Calculated properties

compound, space group, case, method, remark, result
gas-phase dissociative ionization e⁻ + In(NMe2) → In + NMe2⁺ (rearranged) + 2 e⁻, -, -, B2GP-PLYP-D3(BJ)//ωB97X-D3(BJ), not checked against measurements, thermochemical threshold at 0 K 8.29 eV
non-crystalline In-Zn oxide of metal composition In:Zn = 1:2, -, "O atom (bonded to 1 In and 4 Zn at 1.94 to 2.26 Å), defect-free, melt-quenched sample 5", LAK on r2SCAN geometries, such values missed their lab check; a learned potential made the glass, ¹⁷O NMR quadrupolar coupling parameter C_Q -1.26 MHz
gas-phase dissociation Ni(dmap)2⁺ → Ni(dmap) + dmap⁺ (rearranged), -, dmap: 1-dimethylamino-2-propoxo, ωB97M-V//ωB97X-D3(BJ), not checked against measurements, fragmentation energy at 0 K 2.40 eV
interstitial O near the a-HfO2/a-Al2O3 interface, -, "a-HfO2, 3.1 Å from interface 1, neighbours 2 Hf + 1 O at q = +2, 3 Hf at q = -2, EF = VBM of a-HfO2, μ from the O2 molecule", r²SCAN, one site in one model; includes a wider rearrangement of the stack; not checked against measurements, defect formation energy E_f for q = -2 1.78 eV
single interstitial Nb atom in a-W4N, -, "geometry-optimized from the largest cavities, site average", r²SCAN, a learned potential made the glass, "Bader effective charge of Nb at the easiest hop's saddle, positive for electron loss 1.07 e; volume assigned to niobium by Bader partitioning at the transition state of the lowest-activation-energy hop 14.0 Å³; magnetic moment of Nb at the saddle point of the lowest-barrier hop 0 Bohr magnetons; nearest-neighbor distance of Nb at the saddle point of the lowest-barrier hop 2.14 Å"
the second intermediate in the aqueous cleavage of the Ga-As bond of GaCl2(H2O)-AsH2 (a cluster model of GaAs) by HCl, -, "3 further explicit waters, etchant at 1 mol/L, its parts already together, a path on which the metal first binds the new group; at this point: with the bond whole and a new group other than water on the metal", ωB97M-V/SMD//B3LYP-D4, -, Wiberg bond order between the central Ga and the leaving As 0.49; partial charge on the central Ga from IAO population analysis 0.76 e; IAO partial charge of the leaving arsenic atom 0.31 e
monoclinic As2Se3, P21/c, "Ag on As's site, on the 4e site with 3 Se neighbours at a mean 2.42 Å, with the pure elements as reservoirs", rev-vdW-DF2 with HSE06 band edges, not checked against measurements, defect formation energy at mid-gap 1.28 eV; preferred defect charge q with the electron chemical potential at mid-gap 0.00 e
Al3 Pt2, P-3m1, "suspended (10-10)-oriented film, 1.17 nm in thickness,, 10 atomic layers, symmetric Al termination", r²SCAN, -, "electronic density of states at the Fermi energy, N(EF) 0.154 states/(eV atom)"